Calculated properties

Within DFT (r2SCAN), CdAl₄O₇ [C2/c] is found to have an EFG V_zz (Cd) of -4.25 ×10²¹ V/m² and a η of the EFG at Cd of 0.28.

Within DFT (r2SCAN), Ca₂Co₂Rh₃B₄ [Fmmm] is found to have a lightness (L*) of 76, an a* coordinate in CIELAB color space of 1, a CIELAB b* of 3 and a colour coordinate C* (CIELAB) of 3.

Within DFT (r2SCAN), Sr₂InAl [Amm2] is found to have a D(E_F) of 0.55 per eV per atom.

Within DFT (r2SCAN), VMo₂Si [P4₂/mmc] is found to have a mean Bader charge on vanadium atoms of 0.73 e, a mean Bader charge on molybdenum atoms of 0.05 e and a mean Bader charge on silicon atoms of -0.83 e.